Simulation summary

r2SCAN+rVV10 predicts that MgCdSn2As4 (No. 82) has a mean Bader charge (Mg) of 1.59 e, a mean Bader charge (Cd) of 0.55 e, a mean Bader charge (Sn) of 0.85 e and a mean Bader charge (As) of -0.96 e.
r2SCAN gives SrB12Cl12 (P31c) a mean Bader charge (Sr) of 1.72 e, a mean Bader charge (B) of 0.57 e and a mean Bader charge (Cl) of -0.71 e.
r2SCAN predicts that Ni7Zn6Ge2 (No. 227) has a mean Bader charge (Ni) of -0.23 e, a mean Bader charge (Zn) of 0.28 e and a mean Bader charge (Ge) of -0.04 e.
r2SCAN+rVV10 gives CsNdZnTe3 (No. 63) a mean Bader charge (Cs) of 0.79 e, a mean Bader charge (Nd) of 1.77 e, a mean Bader charge (Zn) of 0.53 e and a mean Bader charge (Te) of -1.03 e.
r2SCAN+U predicts that Nd3Ti3O8Se2 (No. 11) has a mean Bader charge (Nd) of 2.12 e, a mean Bader charge (Ti) of 2.23 e, a mean Bader charge (O) of -1.31 e and a mean Bader charge (Se) of -1.29 e.
r2SCAN+rVV10 predicts that Ta4OTe9I4 (No. 15) has a mean Bader charge (Ta) of 1.50 e, a mean Bader charge (O) of -1.36 e, a mean Bader charge (Te) of -0.29 e and a mean Bader charge (I) of -0.51 e.
r2SCAN+rVV10 predicts that C12H19NO6 (No. 4) has a mean Bader charge (C) of 0.42 e, a mean Bader charge (H) of 0.16 e, a mean Bader charge (O) of -1.17 e and a mean Bader charge (N) of -1.09 e.
r2SCAN predicts that HfCoAs2 (No. 129) has a mean Bader charge (Hf) of 1.75 e, a mean Bader charge (Co) of -0.13 e and a mean Bader charge (As) of -0.81 e.
r2SCAN+rVV10 predicts that CuSe3I (No. 166) has a mean Bader charge (Cu) of 0.41 e, a mean Bader charge (Se) of 0.00 e and a mean Bader charge (I) of -0.41 e.
r2SCAN predicts that SrAcB12 (No. 225) has a mean Bader charge (Sr) of 1.50 e, a mean Bader charge (Ac) of 1.95 e and a mean Bader charge (B) of -0.29 e.
r2SCAN+rVV10 gives Fr3Sn2Br7 (No. 139) a mean Bader charge (Fr) of 0.87 e, a mean Bader charge (Sn) of 1.17 e and a mean Bader charge (Br) of -0.71 e.
r2SCAN predicts that pyrochlore Y2Ir2O7 has a mean Bader charge (Y) of 2.26 e, a mean Bader charge (Ir) of 1.80 e and a mean Bader charge (O) of -1.16 e.